Calculated properties

At the r2SCAN+U level, Li<sub>2</sub>Ni<sub>3</sub>AlO<sub>6</sub> (space group C2) shows a calculated least direct gap of 0.89 eV.

At the DFT-r2SCAN level, the (10-11) surface of MgZn4S5 (space group P3m1) (remark: may be polar) shows a surface energy of 0.63 J/m².

According to r2SCAN+rVV10, Ag<sub>32</sub>Sn<sub>7</sub>RuSe<sub>32</sub> (space group Cm) has a formation energy of -0.18 eV per atom.

At the DFT-r2SCAN level, ZrSn<sub>2</sub>O<sub>6</sub> (space group P-31m) shows a formation energy of -2.39 eV per atom.

According to r2SCANh, Sr<sub>16</sub>Ge<sub>7</sub>WO<sub>32</sub> (space group P1) has a density of 5.14 g/cm³ and an energy above competing phases of 37 meV/atom.

According to DFT-r2SCAN, a (11-20) slab of Ga<sub>2</sub>V<sub>3</sub>O<sub>8</sub> (space group P6<sub>3</sub>mc) has a surface energy of 1.53 J/m².

At the r2SCAN+rVV10 level, a (010) slab of C<sub>2</sub>SO<sub>4</sub>F<sub>4</sub> (space group P2<sub>1</sub>/c) shows a surface energy of 0.12 J/m².

According to DFT-r2SCAN, Ta2Ga (space group I4/mcm) has an elongation of the equilibrium shape of 1, a flatness of the equilibrium shape of 1.09, a share of the equilibrium shape on its main form of face of 43 %, a mean surface energy of the equilibrium shape of 2.56 J/m², a formation energy of a 5 nm particle of 0.024 eV per atom and a sphericity of the equilibrium shape of 0.97.

According to DFT-r2SCAN, Tb<sub>2</sub>PdAg (space group Fm-3m) has a formation energy of -0.61 eV per atom.

According to DFT-r2SCAN, a (11-20) slab of ScSbTe<sub>3</sub> (space group R3m) has an adsorption energy of whole H2 in r2SCAN of -0.22 eV.

At the r2SCANh level, Sc<sub>4</sub>Nb<sub>4</sub>(PO<sub>4</sub>)<sub>8</sub>(SO<sub>4</sub>)<sub>3</sub>(SeO<sub>4</sub>) (space group P1) shows a magnetic moment of 0.00 μB per atom.

According to DFT-r2SCAN, a neutral indium monovacancy (V<sub>In</sub>) in YInS<sub>3</sub> (space group P2<sub>1</sub>/m) has a change of the net moment by a vacancy of 1 μB.